Computed values

Q: What does HSE06, with the vacuum from r²SCAN+rVV10 give for the (001) surface of TiTa2O7 [I-4m2]?
A: The HSE06 ionisation potential (IP) is 7.62 eV and the E_vac − EC (HSE06) is 4.44 eV.

Task: estimate the HSE06, with the vacuum from r²SCAN+rVV10 result for the (010) surface of BiO(IO₃) [Pca2₁, #29].
Answer: HSE06 ionisation potential (IP) 6.58 eV and depth of the HSE06 conduction band edge below the vacuum level at the most stable surface 2.90 eV

Task: estimate the HSE06, with the vacuum from r²SCAN+rVV10 result for ZnGaPS (11-20) [R3m, #160].
Answer: HSE06 ionisation potential (IP) 6.04 eV and E_vac − EC (HSE06) 3.26 eV

Q: What does HSE06, with the vacuum from r²SCAN+rVV10 give for antifluorite K₂PdCl₆ (111) (atoms: as cut)?
A: The HSE06 ionisation potential (IP) is 7.26 eV and the E_vac − EC (HSE06) is 5.00 eV.